Calculated properties

Formula, Space group, Case, Theory, Remark, Computed band gap [eV]
MgCo₂In, "P4/mmm, tetragonal", -, HSE06, -, 0.00
marcasite-type OsN₂, -, -, GGA-PBEsol, -, 0.00
ZrCuGa, "P6₃/mmc, hexagonal", -, HSE06, -, 0.00
Pb2Mg2Sn2Te3Se3, Pm, 1 + 1 superlattice, GGA-PBEsol, doubtful: the gap is so narrow that the bands may be crossed or inverted, 0.11
Cs₂HfF₄Br₂, "C2/m, monoclinic", -, M06-SX, -, 6.40
Cs₂Cd₂PBi, "P4mm, tetragonal", -, HSE06, -, 0.34
Ag4Au2InSn, P3m1, 1 + 1 superlattice, WC, -, 0.00
Ge2SeTe, -, "sheet, two layers, turned 180°, Se over a deeper Ge", LDA, -, 0.00
NiTe, -, "sheet, two layers, turned 180°, Te over Ni", rVV10, -, 0.00
AgAuO₂, "P2₁/m, monoclinic", "(2,2) superlattice", HSE06+D3(BJ), -, 0.49
IrSnSe, "P2₁/c, monoclinic", -, evGW@r2SCAN, -, 1.07
Au₂MnRhS₄, "P2/c, monoclinic", "(2,2) superlattice", AM05, -, 0.00